Relaxed structures from a DFT study of N on C's site at the C core of the Frank partial of vacancy type in SiC (P63mc)

They can include metastable forms and reference structures, such as a clean host or a free molecule. Learned potentials proposed many of the starting structures, and made any amorphous part.

The defect in the dipole's cell (C359NSi360, charge +1), relaxed in r2SCAN:
720
Lattice="15.9459 -19.0004 0.0069 16.0182 19.0004 0.1043 0 0 12.3107" pbc="T T T"
Si 19.475 -8.436 0.048
C 14.2 -6.49 0.049
C 21.253 -8.998 0.052
C 19.484 -6.548 0.071
Si 15.988 -5.932 0.067
Si 21.239 -5.867 0.074
C 16.037 -4.061 0.103
C 21.256 -4.001 0.094
C 10.731 -3.724 0.056
Si 17.802 -3.439 0.109
Si 12.573 -3.347 0.096
C 17.879 -1.566 0.15
C 8.986 2.856 0.128
Si 21.249 3.992 0.147
C 10.687 5.601 0.118
Si 7.114 5.747 0.066
C 16.01 5.929 0.124
C 21.276 5.854 0.107
Si 12.459 6.374 0.12
Si 17.771 6.572 0.116
C 7.127 7.651 0.065
C 12.468 8.251 0.097
C 17.769 8.465 0.091
Si 10.66 8.68 0.087
Si 15.992 9.078 0.091
C 10.664 10.56 0.065
C 12.721 -1.519 0.174
Si 11.025 -0.89 0.225
Si 16.142 -0.937 0.159
Si 21.362 -0.914 0.15
C 16.128 0.928 0.193
Si 14.395 1.549 0.207
Si 19.542 1.551 0.222
C 14.295 3.407 0.164
C 19.493 3.422 0.156
Si 10.733 3.748 0.158
Si 16.035 4.056 0.153
C 11.029 0.889 0.32
C 21.278 0.916 0.304
Si 9.21 1.021 0.393
Si 6.301 0.257 1.189
C 4.469 -0.352 1.341
C 25.257 0.462 1.345
C 8.046 -3.268 1.414
C 2.628 -2.898 1.443
Si 4.451 -2.302 1.413
Si 0.78 0.326 1.423
C 16.777 -16.752 1.468
C 18.614 -14.199 1.519
C 13.231 -14.036 1.499
Si 15.029 -13.488 1.512
Si 20.401 -13.516 1.547
C 15.042 -11.57 1.542
C 9.731 -11.095 1.518
Si 13.286 -10.823 1.535
C 7.948 -8.382 1.501
Si 11.518 -8.151 1.538
C 6.18 -5.654 1.476
Si 7.987 -5.215 1.465
Si 24.23 -1.104 1.538
C 30.888 -0.306 1.536
Si 27.183 0.532 1.478
C 6.331 2.293 1.473
Si 2.655 2.881 1.467
C 20.401 -11.589 1.574
Si 18.607 -10.996 1.561
C 18.6 -9.097 1.581
C 13.268 -8.931 1.554
C 23.925 -8.75 1.601
Si 16.832 -8.458 1.576
Si 22.119 -8.307 1.596
C 16.848 -6.569 1.603
C 22.12 -6.439 1.61
C 11.526 -6.267 1.557
Si 18.614 -5.938 1.613
Si 13.347 -5.838 1.591
Si 23.867 -5.712 1.6
C 18.651 -4.065 1.642
C 13.407 -3.986 1.638
C 23.846 -3.892 1.597
Si 15.194 -3.421 1.649
Si 20.401 -3.405 1.642
Si 9.884 -3.063 1.6
Si 25.499 -2.978 1.592
C 29.109 -2.934 1.566
C 27.363 2.522 1.561
Si 29.184 3.027 1.574
Si 8.031 3.313 1.636
Si 23.877 3.802 1.577
C 8.027 5.216 1.62
C 23.932 5.65 1.588
Si 25.753 6.005 1.601
Si 9.776 6.099 1.647
Si 20.415 6.511 1.643
C 9.797 7.979 1.629
Si 7.981 8.373 1.606
C 15.124 8.422 1.635
C 20.418 8.395 1.621
Si 23.995 8.725 1.608
Si 13.33 8.941 1.631
Si 18.655 9.079 1.625
C 13.32 10.84 1.608
C 18.643 10.98 1.607
Si 11.511 11.297 1.602
Si 22.209 11.422 1.601
Si 16.858 11.634 1.604
C 11.497 13.212 1.589
C 16.843 13.557 1.582
Si 13.217 14.087 1.58
Si 18.638 14.176 1.575
Si 14.969 16.755 1.553
C 15.287 -1.556 1.698
C 20.495 -1.544 1.683
Si 13.566 -0.919 1.721
Si 18.737 -0.938 1.693
Si 16.963 1.562 1.731
C 11.679 3.318 1.707
C 16.897 3.438 1.696
C 22.092 3.361 1.69
Si 13.415 3.99 1.697
Si 18.643 4.056 1.691
C 13.372 5.839 1.664
C 18.641 5.933 1.658
Si 15.127 6.536 1.659
N 10.202 -1.338 1.753
C 13.568 0.923 1.756
C 18.698 0.927 1.751
Si 11.834 1.51 1.807
Si 22.168 1.516 1.882
C 8.513 0.17 2.12
C 7.242 -0.487 2.607
Si 24.478 1.277 2.831
Si 7.188 -2.517 2.907
Si 3.549 0.312 2.919
C 14.037 -16.691 3.003
Si 15.867 -16.096 3.013
C 15.911 -14.172 3.046
Si 12.38 -13.297 3.043
Si 8.849 -7.85 3.04
C 8.839 -5.945 3.021
Si 5.318 -4.943 3.008
C 5.356 -2.985 2.964
C 1.711 -0.323 2.953
C 28.057 -0.269 3.039
C 3.578 2.239 2.999
Si 5.391 2.913 3.026
Si 17.709 -13.555 3.062
C 17.717 -11.637 3.093
C 12.383 -11.382 3.07
Si 15.942 -10.97 3.086
Si 21.263 -10.885 3.122
Si 10.637 -10.569 3.06
C 15.937 -9.075 3.108
C 21.253 -8.998 3.129
C 10.602 -8.675 3.071
Si 14.181 -8.369 3.101
Si 19.475 -8.436 3.126
Si 24.799 -8.042 3.141
C 14.2 -6.49 3.128
C 19.484 -6.548 3.149
C 24.801 -6.172 3.138
Si 15.988 -5.933 3.146
Si 10.67 -5.586 3.1
Si 26.522 -5.27 3.134
Si 22.994 -3.317 3.136
C 26.494 -3.34 3.128
Si 28.157 -2.334 3.099
C 23.158 -1.421 3.11
Si 29.955 0.356 3.072
C 24.697 3.095 3.094
Si 26.542 3.326 3.111
C 5.38 4.87 3.08
C 26.6 5.25 3.135
Si 7.113 5.748 3.146
Si 23.074 6.332 3.139
C 7.127 7.652 3.143
C 23.077 8.208 3.145
C 10.664 10.56 3.143
C 21.307 10.855 3.141
C 15.975 10.982 3.147
Si 14.175 11.552 3.142
Si 19.54 11.59 3.141
C 14.148 13.493 3.122
C 19.534 13.515 3.118
Si 15.928 14.188 3.117
C 15.902 16.118 3.095
Si 17.723 16.752 3.083
Si 21.239 -5.867 3.152
C 16.037 -4.061 3.182
C 21.256 -4.001 3.172
C 10.721 -3.717 3.156
Si 17.802 -3.439 3.188
Si 12.565 -3.344 3.183
C 17.878 -1.566 3.228
Si 16.141 -0.937 3.239
Si 21.362 -0.914 3.228
C 8.994 2.889 3.21
C 14.295 3.406 3.24
C 19.493 3.422 3.234
Si 10.74 3.759 3.233
Si 21.249 3.992 3.225
Si 16.035 4.056 3.231
C 10.69 5.608 3.195
C 16.01 5.929 3.201
C 21.276 5.854 3.184
Si 12.461 6.377 3.198
Si 17.771 6.572 3.193
C 12.469 8.252 3.175
C 17.769 8.465 3.169
Si 10.661 8.681 3.165
Si 21.322 8.96 3.155
Si 15.992 9.078 3.169
C 12.694 -1.514 3.26
Si 10.984 -0.892 3.294
C 11.025 0.89 3.348
C 16.128 0.928 3.271
Si 14.395 1.549 3.284
Si 19.542 1.552 3.3
C 21.278 0.916 3.382
Si 9.223 1.065 3.554
Si 6.318 0.247 4.333
C 4.479 -0.352 4.425
C 25.257 0.462 4.422
C 16.777 -16.752 4.546
Si 7.97 -5.228 4.541
C 7.998 -3.311 4.487
C 2.628 -2.899 4.52
Si 4.452 -2.301 4.498
Si 0.78 0.326 4.502
Si 2.655 2.881 4.547
C 18.614 -14.2 4.597
C 13.231 -14.037 4.577
Si 15.029 -13.488 4.59
Si 20.402 -13.517 4.626
C 15.041 -11.57 4.619
C 9.73 -11.096 4.595
Si 18.607 -10.997 4.639
Si 13.286 -10.823 4.613
C 13.268 -8.93 4.632
C 7.946 -8.382 4.578
Si 11.517 -8.151 4.617
C 11.525 -6.267 4.637
C 6.167 -5.669 4.554
C 29.109 -2.934 4.643
Si 24.23 -1.104 4.616
C 30.888 -0.306 4.614
Si 27.183 0.532 4.555
C 6.342 2.285 4.557
C 27.363 2.522 4.639
Si 14.969 16.755 4.631
C 20.401 -11.59 4.652
C 18.6 -9.098 4.658
C 23.926 -8.75 4.679
Si 16.832 -8.458 4.654
Si 22.119 -8.307 4.673
C 16.848 -6.569 4.681
C 22.12 -6.439 4.688
Si 18.614 -5.938 4.691
Si 13.347 -5.837 4.67
Si 23.867 -5.712 4.678
C 18.651 -4.065 4.72
C 13.405 -3.986 4.717
C 23.846 -3.892 4.675
Si 15.192 -3.421 4.727
Si 20.401 -3.405 4.719
Si 9.818 -3.024 4.693
Si 25.499 -2.977 4.669
Si 29.184 3.027 4.652
Si 8.03 3.319 4.723
Si 23.877 3.802 4.654
C 8.026 5.22 4.7
C 23.932 5.65 4.666
C 13.37 5.836 4.741
C 18.641 5.933 4.736
Si 25.753 6.005 4.678
Si 9.777 6.098 4.728
Si 15.126 6.535 4.737
Si 20.415 6.511 4.721
C 9.797 7.978 4.708
Si 7.982 8.373 4.685
C 15.123 8.421 4.712
C 20.418 8.395 4.698
Si 23.995 8.725 4.686
Si 13.33 8.941 4.71
Si 18.656 9.079 4.702
C 13.32 10.84 4.686
C 18.643 10.979 4.683
Si 11.511 11.297 4.68
Si 22.203 11.417 4.68
Si 16.858 11.634 4.681
C 11.497 13.212 4.666
C 16.843 13.557 4.659
Si 13.217 14.087 4.658
Si 18.639 14.175 4.653
C 15.281 -1.557 4.773
C 20.494 -1.544 4.761
Si 13.556 -0.921 4.801
Si 18.737 -0.938 4.771
C 13.563 0.92 4.828
C 18.697 0.927 4.829
Si 16.962 1.562 4.809
C 11.676 3.306 4.778
C 16.896 3.438 4.774
C 22.092 3.361 4.768
Si 13.411 3.985 4.774
Si 18.643 4.056 4.769
C 9.943 -1.186 4.853
Si 11.826 1.492 4.879
Si 22.168 1.516 4.96
C 8.764 -0.076 5.132
C 7.275 -0.556 5.691
Si 24.478 1.277 5.909
C 5.343 -3 6.045
Si 7.174 -2.509 5.984
C 1.712 -0.323 6.031
Si 3.552 0.31 6
C 14.037 -16.691 6.081
Si 15.867 -16.096 6.091
C 15.911 -14.172 6.124
Si 17.709 -13.555 6.14
Si 12.38 -13.297 6.121
C 12.383 -11.383 6.147
Si 10.637 -10.569 6.138
C 10.601 -8.676 6.148
Si 8.848 -7.85 6.118
C 8.835 -5.946 6.096
Si 5.311 -4.947 6.086
C 28.057 -0.269 6.117
Si 29.955 0.356 6.149
C 3.58 2.239 6.077
Si 5.395 2.911 6.109
C 17.716 -11.637 6.171
Si 15.942 -10.97 6.164
Si 21.264 -10.885 6.2
C 15.937 -9.075 6.186
C 21.254 -8.998 6.207
Si 14.181 -8.368 6.178
Si 19.475 -8.436 6.204
Si 24.799 -8.043 6.219
C 14.2 -6.49 6.205
C 19.484 -6.548 6.227
C 24.801 -6.172 6.216
Si 15.988 -5.932 6.223
Si 21.239 -5.867 6.23
Si 10.665 -5.576 6.175
Si 26.522 -5.27 6.212
C 21.257 -4.001 6.249
C 10.712 -3.708 6.224
Si 22.994 -3.317 6.213
C 26.494 -3.34 6.205
Si 28.157 -2.334 6.177
C 23.158 -1.421 6.187
C 24.697 3.095 6.172
Si 26.542 3.326 6.188
C 5.38 4.87 6.158
C 26.6 5.249 6.212
Si 7.114 5.748 6.226
Si 23.074 6.332 6.216
C 7.127 7.652 6.222
C 23.077 8.208 6.223
C 17.769 8.464 6.246
Si 10.661 8.679 6.244
Si 21.321 8.958 6.233
Si 15.992 9.078 6.246
C 10.664 10.56 6.221
C 21.305 10.85 6.221
C 15.975 10.981 6.224
Si 14.175 11.551 6.22
Si 19.538 11.587 6.219
C 14.148 13.493 6.2
C 19.529 13.509 6.197
Si 15.928 14.188 6.195
C 15.902 16.117 6.172
Si 17.724 16.751 6.162
C 16.036 -4.061 6.26
Si 17.801 -3.439 6.265
Si 12.555 -3.341 6.259
C 17.876 -1.565 6.305
C 12.692 -1.515 6.338
Si 16.138 -0.937 6.315
Si 21.362 -0.914 6.306
C 16.123 0.928 6.346
C 8.985 2.855 6.279
C 14.292 3.406 6.318
C 19.492 3.423 6.312
Si 10.733 3.739 6.31
Si 21.249 3.992 6.302
Si 16.033 4.055 6.309
C 10.689 5.596 6.272
C 16.01 5.928 6.279
C 21.275 5.854 6.262
Si 12.459 6.372 6.276
Si 17.771 6.572 6.271
C 12.469 8.249 6.253
Si 10.982 -0.879 6.382
C 11.041 0.909 6.446
Si 14.388 1.547 6.362
Si 19.541 1.552 6.378
C 21.277 0.916 6.459
Si 9.222 1.015 6.568
Si 6.344 0.236 7.387
C 4.487 -0.355 7.501
C 25.257 0.462 7.5
C 16.778 -16.752 7.623
C 6.165 -5.672 7.631
Si 7.969 -5.225 7.618
C 7.998 -3.316 7.562
C 2.626 -2.9 7.599
Si 4.451 -2.304 7.574
Si 0.781 0.325 7.58
Si 27.183 0.532 7.633
C 6.344 2.284 7.636
Si 2.656 2.881 7.625
C 18.614 -14.2 7.675
C 13.231 -14.037 7.655
Si 15.028 -13.487 7.667
Si 20.402 -13.517 7.704
C 15.041 -11.569 7.697
C 20.401 -11.59 7.729
C 9.73 -11.096 7.673
Si 18.607 -10.996 7.717
Si 13.286 -10.823 7.691
C 18.6 -9.098 7.736
C 13.267 -8.93 7.709
Si 16.832 -8.458 7.732
C 7.946 -8.383 7.656
Si 11.516 -8.149 7.693
C 11.523 -6.265 7.712
Si 13.345 -5.836 7.746
Si 25.499 -2.977 7.747
C 29.11 -2.934 7.721
Si 24.23 -1.104 7.694
C 30.888 -0.306 7.691
C 27.363 2.522 7.717
Si 29.183 3.027 7.729
Si 23.877 3.802 7.732
C 23.932 5.649 7.743
C 11.497 13.212 7.744
C 16.841 13.556 7.738
Si 13.217 14.087 7.736
Si 18.637 14.174 7.731
Si 14.969 16.755 7.709
C 23.926 -8.751 7.756
Si 22.12 -8.308 7.751
C 16.848 -6.569 7.758
C 22.12 -6.44 7.765
Si 18.615 -5.938 7.768
Si 23.868 -5.712 7.756
C 18.651 -4.065 7.797
C 13.403 -3.986 7.792
C 23.846 -3.892 7.753
Si 15.189 -3.421 7.803
Si 20.401 -3.405 7.796
Si 9.817 -3.016 7.767
C 20.494 -1.544 7.838
Si 18.737 -0.937 7.847
Si 8.033 3.305 7.792
C 22.092 3.361 7.845
Si 18.642 4.056 7.846
C 8.028 5.212 7.776
C 13.371 5.836 7.819
C 18.64 5.932 7.814
Si 25.753 6.005 7.756
Si 9.778 6.092 7.804
Si 15.126 6.535 7.814
Si 20.415 6.51 7.799
C 9.798 7.975 7.784
Si 7.983 8.372 7.762
C 15.124 8.421 7.79
C 20.418 8.393 7.777
Si 23.994 8.725 7.763
Si 13.33 8.939 7.787
Si 18.655 9.078 7.781
C 13.32 10.839 7.763
C 18.642 10.978 7.762
Si 11.511 11.296 7.757
Si 22.202 11.416 7.757
Si 16.858 11.633 7.759
C 15.28 -1.556 7.851
Si 13.554 -0.92 7.877
C 13.567 0.921 7.911
C 18.696 0.927 7.906
Si 16.959 1.562 7.886
C 11.677 3.311 7.863
C 16.895 3.437 7.851
Si 13.41 3.986 7.853
C 9.949 -1.184 7.96
Si 11.829 1.498 7.964
Si 22.168 1.516 8.037
C 8.763 -0.074 8.206
C 7.279 -0.558 8.768
Si 24.477 1.277 8.986
C 5.345 -3.001 9.123
Si 7.177 -2.51 9.056
C 1.713 -0.324 9.108
Si 3.556 0.308 9.072
C 14.037 -16.691 9.158
Si 15.867 -16.096 9.167
C 15.91 -14.172 9.201
Si 17.708 -13.554 9.217
Si 12.38 -13.297 9.198
C 17.716 -11.637 9.248
C 12.383 -11.383 9.225
Si 15.942 -10.97 9.242
Si 10.637 -10.569 9.215
C 10.601 -8.676 9.225
Si 8.849 -7.849 9.195
C 8.835 -5.947 9.174
Si 10.665 -5.576 9.249
Si 5.311 -4.947 9.162
C 28.056 -0.269 9.194
Si 29.955 0.356 9.227
C 3.58 2.239 9.154
Si 5.396 2.911 9.182
C 24.697 3.095 9.249
C 5.38 4.87 9.235
Si 17.724 16.751 9.239
Si 21.264 -10.886 9.277
C 15.937 -9.075 9.263
C 21.254 -8.999 9.284
Si 14.181 -8.369 9.255
Si 19.475 -8.436 9.281
Si 24.8 -8.043 9.296
C 14.201 -6.491 9.281
C 19.484 -6.548 9.304
C 24.802 -6.172 9.293
Si 15.988 -5.933 9.3
Si 21.239 -5.867 9.307
Si 26.522 -5.27 9.289
C 16.038 -4.062 9.335
C 21.256 -4.001 9.327
C 10.713 -3.709 9.301
Si 17.802 -3.439 9.341
Si 12.557 -3.341 9.334
Si 22.994 -3.317 9.291
C 26.494 -3.34 9.283
Si 28.157 -2.334 9.255
C 23.158 -1.421 9.265
Si 26.542 3.326 9.266
C 26.6 5.249 9.29
Si 7.115 5.744 9.301
C 21.275 5.854 9.34
Si 23.074 6.332 9.294
Si 17.771 6.572 9.349
C 7.127 7.65 9.299
C 12.469 8.249 9.331
C 23.077 8.208 9.301
C 17.769 8.464 9.324
Si 10.661 8.679 9.32
Si 21.321 8.958 9.311
Si 15.992 9.078 9.324
C 10.664 10.559 9.298
C 21.305 10.85 9.299
C 15.975 10.981 9.302
Si 14.175 11.551 9.298
Si 19.538 11.587 9.297
C 14.148 13.493 9.278
C 19.529 13.509 9.275
Si 15.928 14.188 9.273
C 15.902 16.117 9.251
C 17.879 -1.566 9.381
C 12.696 -1.515 9.418
Si 16.142 -0.937 9.39
Si 21.362 -0.914 9.383
C 16.125 0.928 9.426
Si 14.39 1.549 9.44
C 8.986 2.856 9.357
C 14.292 3.406 9.397
C 19.492 3.422 9.389
Si 10.732 3.74 9.39
Si 21.249 3.992 9.38
Si 16.033 4.056 9.387
C 10.689 5.597 9.352
C 16.01 5.928 9.357
Si 12.458 6.372 9.353
Si 10.985 -0.881 9.474
C 11.041 0.906 9.534
C 21.277 0.916 9.537
Si 19.541 1.551 9.455
Si 9.223 1.019 9.634
Si 6.342 0.236 10.452
C 8.001 -3.315 10.641
Si 4.454 -2.304 10.65
C 4.486 -0.354 10.577
C 25.257 0.462 10.578
C 16.777 -16.752 10.7
C 13.231 -14.036 10.732
Si 15.029 -13.488 10.745
C 7.947 -8.382 10.734
C 6.167 -5.67 10.709
Si 7.971 -5.224 10.694
C 2.628 -2.9 10.677
Si 0.779 0.326 10.655
Si 27.183 0.532 10.711
C 6.343 2.286 10.713
Si 2.655 2.882 10.699
C 18.614 -14.199 10.751
Si 20.401 -13.515 10.779
C 15.041 -11.57 10.775
C 20.4 -11.588 10.806
C 9.73 -11.096 10.751
Si 18.606 -10.996 10.794
Si 13.286 -10.823 10.768
C 18.6 -9.097 10.813
C 13.268 -8.931 10.787
C 23.926 -8.751 10.834
Si 16.832 -8.458 10.809
Si 22.12 -8.307 10.828
Si 11.518 -8.152 10.769
C 16.848 -6.569 10.836
C 22.12 -6.439 10.843
C 11.527 -6.269 10.785
Si 18.614 -5.938 10.846
Si 13.348 -5.838 10.821
Si 23.868 -5.713 10.833
C 23.846 -3.892 10.83
Si 9.82 -3.023 10.842
Si 25.499 -2.978 10.825
C 29.109 -2.934 10.799
Si 24.23 -1.104 10.771
C 30.888 -0.306 10.768
C 27.363 2.522 10.794
Si 29.184 3.027 10.807
Si 23.877 3.802 10.81
C 23.932 5.65 10.821
Si 25.753 6.005 10.834
Si 7.982 8.372 10.839
Si 23.995 8.726 10.841
C 13.32 10.839 10.841
C 18.643 10.978 10.84
Si 11.511 11.296 10.835
Si 22.203 11.418 10.835
Si 16.858 11.633 10.837
C 11.497 13.212 10.822
C 16.842 13.556 10.816
Si 13.217 14.087 10.813
Si 18.638 14.174 10.809
Si 14.969 16.755 10.786
C 18.651 -4.065 10.874
C 13.409 -3.989 10.865
Si 15.195 -3.422 10.879
Si 20.401 -3.405 10.874
C 15.29 -1.557 10.926
C 20.494 -1.544 10.916
Si 13.57 -0.919 10.946
Si 18.737 -0.938 10.925
Si 8.032 3.305 10.866
C 11.675 3.308 10.946
C 16.896 3.438 10.929
C 22.092 3.361 10.923
Si 13.41 3.985 10.932
Si 18.643 4.056 10.924
C 8.028 5.212 10.854
C 13.37 5.836 10.897
C 18.641 5.933 10.891
Si 9.776 6.095 10.88
Si 15.126 6.535 10.892
Si 20.415 6.511 10.877
C 9.797 7.977 10.862
C 15.123 8.421 10.868
C 20.418 8.395 10.855
Si 13.33 8.94 10.864
Si 18.655 9.079 10.859
C 13.567 0.922 10.992
C 18.698 0.927 10.984
Si 11.826 1.495 11.047
Si 16.962 1.562 10.964
C 9.948 -1.191 11.068
Si 22.168 1.516 11.114
C 8.762 -0.08 11.291
C 7.272 -0.555 11.842
Si 7.184 -2.499 12.13
Si 3.546 0.312 12.143
Si 24.478 1.277 12.064
C 14.037 -16.691 12.236
Si 15.867 -16.096 12.245
Si 5.315 -4.942 12.238
C 5.352 -2.997 12.202
C 1.709 -0.323 12.184
C 3.578 2.241 12.23
C 15.911 -14.172 12.279
Si 17.709 -13.554 12.294
Si 12.38 -13.297 12.276
C 17.717 -11.637 12.326
C 12.383 -11.382 12.303
Si 15.942 -10.97 12.319
Si 10.637 -10.569 12.292
C 15.937 -9.075 12.341
C 10.602 -8.675 12.303
Si 14.181 -8.369 12.333
Si 8.849 -7.848 12.273
C 8.84 -5.942 12.252
Si 10.674 -5.588 12.322
Si 28.157 -2.334 12.332
C 23.158 -1.421 12.342
C 28.057 -0.269 12.272
Si 29.955 0.356 12.304
Si 5.39 2.92 12.254
C 24.697 3.095 12.327
Si 26.542 3.326 12.344
C 5.378 4.875 12.311
C 15.902 16.118 12.328
Si 17.723 16.752 12.316
Si 21.263 -10.885 12.354
Si 24.799 -8.043 12.374
C 24.801 -6.172 12.371
Si 26.522 -5.27 12.367
Si 22.994 -3.317 12.368
C 26.494 -3.34 12.361
C 26.6 5.249 12.368
Si 23.074 6.332 12.372
C 23.077 8.208 12.379
Si 21.322 8.96 12.39
C 21.307 10.854 12.378
C 15.975 10.981 12.38
Si 14.175 11.552 12.375
Si 19.539 11.589 12.374
C 14.148 13.493 12.355
C 19.532 13.511 12.353
Si 15.928 14.188 12.35
